At the DFT-r2SCAN level, BeWN2 (space group P3m1) shows a net magnetic moment μ of 0.00 Bohr magnetons per atom. According to DFT-r2SCAN, KScO2 (space group R-3m) has a net magnetic moment μ of 0.00 Bohr magnetons per atom. At the r2SCAN+rVV10 level, MoNi2ZnP3 (space group P4/nmm) (remark: the magnetic order is undecided) shows a net magnetic moment μ of 0.00 Bohr magnetons per atom. At the DFT-r2SCAN level, Heusler Ni2ZrGa (space group Fm-3m) shows a net magnetic moment μ of 0.00 Bohr magnetons per atom. At the DFT-r2SCAN level, K3BaNb4O12 (space group Im-3m) shows a net magnetic moment μ of 0.00 Bohr magnetons per atom. At the r2SCANh level, anatase-type zirconia shows a net magnetic moment μ of 0.00 Bohr magnetons per atom. According to DFT-r2SCAN, La3LuO6 (space group Ia-3) has a net magnetic moment μ of 0.00 Bohr magnetons per atom. At the DFT-r2SCAN level, Lu2ZrO5 (space group P21/c) shows a net magnetic moment μ of 0.00 Bohr magnetons per atom. According to DFT-r2SCAN, GaSi3 (space group P-3m1) has a net magnetic moment μ of 0.00 Bohr magnetons per atom. At the DFT-PBEsol level, Y4InN5 (space group I4/m) shows a net magnetic moment μ of 0.00 Bohr magnetons per atom. At the DFT-r2SCAN level, Ti4MoOs3 (space group Im-3m) shows a net magnetic moment μ of 0.00 Bohr magnetons per atom. At the r2SCAN+U level, NiSc3O6 (space group R-3) shows a net magnetic moment μ of 0.10 Bohr magnetons per atom. According to DFT-r2SCAN, Mg2O (space group Fm-3m) has a net magnetic moment μ of 0.00 Bohr magnetons per atom. At the DFT-r2SCAN level, Ca3RuO5 (space group P21) (remark: the magnetic order is undecided) shows a net magnetic moment μ of 0.22 Bohr magnetons per atom. At the r2SCAN+rVV10 level, BiSc3Te6 (space group P21/m) shows a net magnetic moment μ of 0.00 Bohr magnetons per atom. At the r2SCAN+rVV10 level, ScIn5S4 (space group P63/mmc) shows a net magnetic moment μ of 0.00 Bohr magnetons per atom.